α-cristobalite SiO2(101) with 4.9 single silanols per nm², band of the symmetric N-H stretch of NH2 bonded to Hf (one mode per cell) at the reacting site after the step O-HfI3* + NH3 → O-HfI2(NH2)* + HI (earlier: HfI4 binds at O-H and loses I as HI), 1.6 nm² cell
functional: r2SCAN+rVV10
remark: the product may have lower forms
mean length of the stretching bonds: 1.015 Å
Cartesian force constant between the bond's two atoms (along the bond): 41.1 eV/Å²